Simulation summary

compound  symmetry  functional  result
Ti12C8Bi3  C2/m  a learned potential, on a structure that the potential relaxed and DFT didn't  equilibrium volume V_0 from ML force field relaxation only (no DFT relaxation) 13.36 Å3/atom; MLIP formation energy (MLIP-relaxed structure, no DFT relaxation) -0.683 eV/atom; energy relative to competing phases from a machine-learning potential, on a geometry optimized with the potential but not with DFT 68 meV atom⁻¹
Be7 Ge8 P16 Si1  P-4, tetragonal  r2SCANh  calculated VBM–CBM gap 0.00 eV